an N vacancy with added H near the interface of Al2O3 on GaN(0001), 4.1 Å into the GaN from interface 1, the Ga face, (0001), of GaN against Al2O3; HSE06 (remark: one site in one model; the passivant doesn't stay bonded at the defect); integrated spin density in charge state +2: 0.00 μB; q_IAO(H), charge state +2: -0.17 e